First-principles data

Task: estimate the DFT (PBEsol) result for a film, in (110) orientation, of CuAuYMg (t ≈ 7 Å, outermost Au atoms replaced with Ag).
Answer: work function 3.44 eV

Q: What does r2SCAN meta-GGA give for the PdIrNb2Si2(010) surface (Pmc21) (film 22.0 angstroms in thickness)?
A: The work function is 4.47 eV.

Q: What does DFT-LDA give for the (10-10) surface of V5Cr (P63/mmc) (8.5 Å film)?
A: The work function is 4.02 eV.

Task: estimate the HSE06 hybrid DFT result for the Cu5Pt2(001) surface (C2/c) (film 10.2 angstroms in thickness).
Answer: work function 4.55 eV

Q: What does DFT (PBEsol) give for the Zr2MgN(11-20) surface (R3m) (film 8.2 angstroms in thickness)?
A: The work function is 3.20 eV.

Q: What does r2SCAN meta-GGA give for the GaPd8Ge2(001) surface (Immm) (film 11.6 angstroms in thickness)?
A: The work function is 4.84 eV.

Task: estimate the HSE06 hybrid DFT result for a (010) film of Hf3Pd2NiGaAl2 (about 12 Å thick ({10-10} on the underlying hexagonal axes), with Pt for the outermost Pd).
Answer: work function 4.25 eV

Task: estimate the DFT (PBEsol) result for the Ga2Ir2ScMg(11-20) surface (P-3m1) (film 8.7 angstroms in thickness).
Answer: work function 4.41 eV

Task: estimate the r2SCAN meta-GGA result for the NiIr4(10-11) surface (R-3m) (film 9.3 angstroms in thickness).
Answer: work function 5.21 eV

Task: estimate the r2SCAN meta-GGA result for the (0001) surface of Au2In3 (P63/mmc) (6.6 Å film) (remark: doubtful: the k-mesh, or the interpolation on it, may be too coarse).
Answer: work function 3.85 eV

Q: What does r2SCAN meta-GGA give for the (001) surface of Mg6Ga5Al (Immm) (12.8 Å film)?
A: The work function is 3.81 eV.

Q: What does r2SCAN meta-GGA give for the Ag2Au6Ge(010) surface (Cmmm) (film 21.1 angstroms in thickness)?
A: The work function is 4.90 eV.